Calculated properties

With PBEsol with spin–orbit coupling + Landauer transport, we obtain for the N-terminated rock-salt TaN(111) / Al-terminated θ-CuAl2(110) junction (bottom-up sequence, lattice matching 7:3 (surface cells), largest strain 1.6%, in-plane rotation of close-packed rows 17° per successive crystal) (remark: the same calculation in r2SCAN missed its lab check on sharp joins of pure metals; an idealized interface; may not be converged) a RA of 4.80 fΩ m², an avg. electron reflectance as seen from the bottom TaN side of 88.7 %, a mean R for electrons entering the interface from the upper CuAl₂ of 80.6 % and an area-normalised Landauer conductance, G/A of 0.1764 ×10¹⁵ S/m². With LAK + Landauer transport, we obtain for the Σ59 (553)[1-10] symmetric tilt grain boundary in rock-salt TiC (remark: the same calculation in r2SCAN missed its lab check on pure metals' clean boundaries) a RA of 14.6 fΩ m², an average probability of electron reflection of 83.0 % and an area-normalised Landauer conductance, G/A of 0.05683 ×10¹⁵ S/m². Calculations on the bcc W(110) / one sheet of 2H-TaS2 / bcc W(110) junction (listed from the bottom up, matched at 11:8:11 surface cells, strained by up to 2%, each crystal's close-packed rows turned from the last one's by 11° then 11°, taking the sheet's zigzag rows) with LAK + Landauer transport (remark: the same calculation in r2SCAN missed its lab check on sharp joins of pure metals; an idealized interface) yield a RA of 10.0 fΩ m², an average probability of electron reflection of 87.8 % and an area-normalised Landauer conductance, G/A of 0.08754 ×10¹⁵ S/m². Calculations on the D023 Al3Zr(114) / 2.6 O atoms per nm² / D023 Al3Zr(114) junction (layers listed bottom to top, parallel close-packed rows, the two electrodes aligned) with LAK + Landauer transport (remark: the same calculation in r2SCAN missed its lab check on sharp joins of pure metals; an idealized interface) yield a RA of 1.37 fΩ m², an average probability of electron reflection of 34.3 % and an area-normalised Landauer conductance, G/A of 0.2499 ×10¹⁵ S/m². With PBEsol + Landauer transport, we obtain for the (11-21)[1-100] symmetric tilt grain boundary in hcp Hf (remark: the same calculation in r2SCAN missed its lab check) a RA of 1.55 fΩ m², an average probability of electron reflection of 45.1 % and an area-normalised Landauer conductance, G/A of 0.2909 ×10¹⁵ S/m². With LAK + Landauer transport, we obtain for the (413) twin boundary in C11b WSi2 (remark: the same calculation in r2SCAN missed its lab check on pure metals' clean boundaries; sensitive to the cell, as the crystal has few channels) a RA of 30.4 fΩ m², an average probability of electron reflection of 80.6 % and an area-normalised Landauer conductance, G/A of 0.02651 ×10¹⁵ S/m². Calculations on the Mo-terminated A15 Mo3Si(001) / 7 Cl atoms per nm² / Mo2Si-terminated A15 Mo3Si(001) junction (listed from the bottom up, close-packed rows parallel) with LAK + Landauer transport (remark: the same calculation in r2SCAN missed its lab check on sharp joins of pure metals; an idealized interface; may not be converged; a lower structure may exist) yield a RA of 2.40 fΩ m², an average probability of electron reflection of 66.3 % and an area-normalised Landauer conductance, G/A of 0.2759 ×10¹⁵ S/m². Calculations on the fcc Cu(111) / bcc Mo(110) junction (most stable of 3 small samples, stacked bottom to top, 10:8 surface unit cells, max. strain 0.9%, 6° twist between close-packed directions, the two interfacial planes randomly intermixed (~25% of atoms exchanged)) with LAK + Landauer transport (remark: the same calculation in r2SCAN missed its lab check on sharp joins of pure metals; the mixing is imposed, and needn't be stable) yield a RA of 1.09 fΩ m², an average probability of electron reflection of 54.9 % and an area-normalised Landauer conductance, G/A of 0.5023 ×10¹⁵ S/m². Calculations on the (110)-oriented bcc W/CsCl-type IrAl heterojunction (listed bottom to top, 4:2 surface-cell match, strain ≤ 2.9%, close-packed rows parallel) with r²SCAN + Landauer transport (remark: this method missed its lab check on sharp joins of pure metals; an idealized interface) yield a RA of 10.7 fΩ m², a mean electron reflection probability for incidence from the lower W of 91.4 %, a mean R for electrons entering the interface from the upper IrAl of 74.9 % and an area-normalised Landauer conductance, G/A of 0.07792 ×10¹⁵ S/m². Calculations on the MnP-type PtSi(010) / 4 atomic planes of hcp Ru(0001) / MnP-type PtSi(010) junction (listed from the bottom up, matched at 3:16:3 surface cells, strained by up to 3.1%, each crystal's close-packed rows turned from the last one's by 8° then 8°) with PBEsol with spin–orbit coupling + Landauer transport (remark: the same calculation in r2SCAN missed its lab check on sharp joins of pure metals; an idealized interface; a lower structure may exist) yield a RA of 4.04 fΩ m², an average probability of electron reflection of 61.6 % and an area-normalised Landauer conductance, G/A of 0.1525 ×10¹⁵ S/m². With r²SCAN + Landauer transport, we obtain for the antiphase boundary on (0 1 1) with displacement vector 1/2[1 0 0] in fluorite PtAl2 (remark: this method missed its lab check on pure metals' clean boundaries) a RA of 0.872 fΩ m², an average probability of electron reflection of 43.9 % and an area-normalised Landauer conductance, G/A of 0.5036 ×10¹⁵ S/m². Calculations on the Σ5 (430)/(100)[001] asymmetric tilt grain boundary in fcc Al with r²SCAN + Landauer transport (remark: this method missed its lab check) yield a RA of 0.414 fΩ m², a mean electron reflectance with the (430) grain as the incident side of 35.4 %, a mean electron reflectance with the (100) grain as the incident side of 38.8 % and an area-normalised Landauer conductance, G/A of 0.8946 ×10¹⁵ S/m². Calculations on the fcc Ir(111) / 6 atomic planes of Ta-terminated anti-CdI2-type Ta2N(0001) / fcc Ir(111) junction (layers given from bottom to top, coincidence supercell of 9:7:9 surface cells, strain ≤ 0.2%, close-packed directions rotated by 19° then 19° from one crystal to the next, both leads in the same orientation) with PBEsol + Landauer transport (remark: the same calculation in r2SCAN missed its lab check on sharp joins of pure metals; an idealized interface) yield a RA of 1.26 fΩ m², an average probability of electron reflection of 70.5 % and an area-normalised Landauer conductance, G/A of 0.5604 ×10¹⁵ S/m². With r²SCAN + Landauer transport, we obtain for the Σ13 (320)[001] symmetric tilt grain boundary in fluorite NiSi2 (remark: this method missed its lab check on pure metals' clean boundaries) a RA of 3.63 fΩ m², an average probability of electron reflection of 66.2 % and an area-normalised Landauer conductance, G/A of 0.1821 ×10¹⁵ S/m². With PBEsol + Landauer transport, we obtain for the asymmetric 24° grain boundary (-2 -8 10 5)/(-11 5 6 3) in hcp Ru (remark: the same calculation in r2SCAN missed its lab check) a RA of 0.763 fΩ m², an average probability of electron reflection of 53.6 % and an area-normalised Landauer conductance, G/A of 0.7030 ×10¹⁵ S/m². With r²SCAN + Landauer transport, we obtain for the Σ31 (7-32)[11-2] symmetric tilt grain boundary in fcc Rh (remark: this method missed its lab check) a RA of 0.331 fΩ m², an average probability of electron reflection of 43.8 % and an area-normalised Landauer conductance, G/A of 1.323 ×10¹⁵ S/m².